DFT results

[DFT (PBEsol)] Sc2AlGaN4 (space group Pmmm, #47) (remark: doubtful): average high-frequency dielectric constant = 11.24, zero-frequency electronic refractive index (directional average) = 3.353
[DFT (PBEsol)] AlGaAs2 (space group P3m1, #156) (remark: doubtful): average high-frequency dielectric constant = 11.76, zero-frequency electronic refractive index (directional average) = 3.429
[r2SCAN+D3(BJ)-ATM] Ga2Al2PAs3 (space group P-4m2, #115), -0.5% biaxial strain in the (001) plane: average high-frequency dielectric constant = 9.315, zero-frequency electronic refractive index (directional average) = 3.052
[PBE+D3(BJ)] HfZrS4 (space group P-3m1, #164), +4.5% biaxial strain in the (0001) plane (remark: doubtful): average high-frequency dielectric constant = 8.616, zero-frequency electronic refractive index (directional average) = 2.935
[DFT (PBE)] Pb2AlNbO6 (space group P4/mmm, #123), +2% biaxial strain in the (001) plane, other dimensions held (remark: doubtful): average high-frequency dielectric constant = 7.076
[DFT (PBEsol)] Cd2ZnS2Se (space group Imm2, #44), -2.4% uniaxial strain along [010] (remark: doubtful): average high-frequency dielectric constant = 6.797, zero-frequency electronic refractive index (directional average) = 2.607
[r2SCAN+D3(BJ)] AlInN2 (space group Cm, #8), -0.75% biaxial strain in the (001) plane: average high-frequency dielectric constant = 5.540, zero-frequency electronic refractive index (directional average) = 2.354
[DFT (PBEsol)] fluorite-type strontium dichloride, started as Pbcn: average high-frequency dielectric constant = 3.018, zero-frequency electronic refractive index (directional average) = 1.737, birefringence n∥ − n⊥ relative to the optic axis = 0.000; vs measured: electronic permittivity = 2.72 (fluorite), refractive index = 1.6
[PBE+D3(BJ)] WMoS2Se2 (space group P-6m2, #187), +0.75% uniaxial strain along [1-100] (remark: doubtful): average high-frequency dielectric constant = 13.07, zero-frequency electronic refractive index (directional average) = 3.616
[DFT (PBEsol)] TiSi5C6 (space group P3m1, #156) (remark: doubtful): average high-frequency dielectric constant = 9.377, zero-frequency electronic refractive index (directional average) = 3.062
[DFT (PBE)] Cs2LiLaI6 (space group Fm-3m, #225): average high-frequency dielectric constant = 3.639
[DFT (PBE)] Cd3SSe2 (space group Imm2, #44) (remark: doubtful): average high-frequency dielectric constant = 7.670, zero-frequency electronic refractive index (directional average) = 2.769
[AM05] rock-salt sodium bromide (space group Fm-3m, #225): average high-frequency dielectric constant = 2.837, zero-frequency electronic refractive index (directional average) = 1.685, birefringence n∥ − n⊥ relative to the optic axis = 0.000; vs measured: electronic permittivity = 2.6 (NaCl structure, 290 K), refractive index = 1.6412 (B1, at 589 nm)
[DFT (PBE)] ScBN2 (space group P3m1), on the lattice of AlBN2: average high-frequency dielectric constant = 8.269
[r2SCAN+D3(BJ)] Li2PdO2 (space group Immm, #71), +2% biaxial strain in the (100) plane: average high-frequency dielectric constant = 4.804
[DFT (PBE)] layered hexagonal AlN (space group P63/mmc), started as P63/mmc: average high-frequency dielectric constant = 4.664, zero-frequency electronic refractive index (directional average) = 2.160, birefringence n∥ − n⊥ relative to the optic axis = 0.113; vs measured: AlN (P63mc): electronic permittivity = 4.6, refractive index = 2.11 (at 1550 nm, 300 K)
[DFT (PBE)] K2Ag2GeSe4 (space group Fddd, #70) (remark: doubtful): average high-frequency dielectric constant = 6.240, zero-frequency electronic refractive index (directional average) = 2.498
[DFT (PBE)] PbSi3C4 (space group P3m1) (remark: doubtful): average high-frequency dielectric constant = 8.863
[DFT (PBEsol)] wurtzite aluminium arsenide (space group P63mc, #186), +3.6% biaxial strain in the (10-10) plane, other dimensions held (remark: doubtful): average high-frequency dielectric constant = 10.12; vs measured: unstrained AlAs (F-43m): electronic permittivity = 8.16 (300 K)
[DFT (PBE)] Ga2AlAs3 (space group I-4m2), +1% uniaxial strain along [110] (remark: doubtful): average high-frequency dielectric constant = 13.97
[DFT (PBE)] YInN2 (space group R-3m, #166) (remark: doubtful): average high-frequency dielectric constant = 9.964, zero-frequency electronic refractive index (directional average) = 3.157
[DFT (PBEsol)] InAlPAs (space group P3m1) (remark: doubtful): average high-frequency dielectric constant = 10.20
[DFT (PBEsol)] ZrSn2N4 (space group R3m) (remark: doubtful): average high-frequency dielectric constant = 8.555, zero-frequency electronic refractive index (directional average) = 2.925
[DFT-LDA] barium dihydride (BaH2) (space group Fm-3m, #225): average high-frequency dielectric constant = 4.053